Simulation summary

Within r2SCAN, Cl substituting for Cu at the metastable form of the coincidence interface of Al-terminated θ-CuAl2(001) with Ta-terminated WC-type TaN(0001) (most stable site, one solute atom per 1.08 nm², matched at 3:15 surface cells, rotated by 15°, TaN strained by 0.1% and -3.7%) (remark: an idealized interface, with no sites tried inside the TaN; the clean interface may be only metastable) is found to have a nearest Al neighbour distance from the Cl solute of 2.26 angstrom and a Voronoi atomic volume of segregated Cl of 17.7 Å³.